Computed values

compound & space group & system & theory & result \\
\hline
InGa6N7 & R3m & - & PET-OMAD-S (machine-learned potential) & lowest zone-centre optic mode frequency (negative when imaginary) 53.77 1/cm; lattice thermal conductivity at 300 K, averaged over x, y and z 78.77 W/m-K; basal-plane (⊥ c) lattice thermal conductivity at T = 300 K 92.39 W/m-K; lattice contribution to the c-axis thermal conductivity at 300 K 51.52 W/m-K; average lattice thermal conductivity of the isotopically pure crystal at 300 K 90.83 W/m-K \\
SiGeCl₄ & No. 31 & (100) in-plane biaxial strain of +1% & rVV10 & lowest zone-centre optic mode frequency (negative when imaginary) 15.66 1/cm \\
In₄BAs₅ & No. 160 & - & PET-OMat-S (machine-learned potential) & lowest zone-centre optic mode frequency (negative when imaginary) 32.03 1/cm \\
Mg₃ZnO₄ & No. 221 & (001) in-plane biaxial strain of -1% & DFT-PBEsol & lowest zone-centre optic mode frequency (negative when imaginary) 175.1 1/cm; lattice thermal conductivity at 300 K, averaged over x, y and z 24.14 W/m-K; basal-plane (⊥ c) lattice thermal conductivity at T = 300 K 24.78 W/m-K; lattice contribution to the c-axis thermal conductivity at 300 K 22.86 W/m-K; average lattice thermal conductivity of the isotopically pure crystal at 300 K 25.18 W/m-K \\